Q: What does BEEF-vdW on rev-vdW-DF2 geometries give for an ordered monolayer of the carboxylic acid C9H18O2 (R-COOH → RCOO* + ½ H2, R = octyl) on bare Al(111) substrate (4.84 molecules per nm², 1 per cell) (remark: not checked against measurements)?
A: The work function Φ of the uncoated substrate is 4.32 eV.

Task: estimate the BEEF-vdW on rev-vdW-DF2 geometries result for an ordered monolayer of the phosphonic acid C8H19O3P (R-PO(OH)2 → RPO3* + H2, R = octyl) on bare Ir(111) substrate (3.93 molecules per nm², 1 per cell) (remark: not checked against measurements).
Answer: work function Φ of the uncoated substrate 5.71 eV

Task: estimate the BEEF-vdW on rev-vdW-DF2 geometries result for an ordered monolayer of the amine C6H7N (R-NH2 → RNH2*, R = phenyl) on bare Cu(100) (4.51 molecules per nm², 2 per cell) (remark: not checked against measurements).
Answer: work function Φ of the uncoated substrate 4.73 eV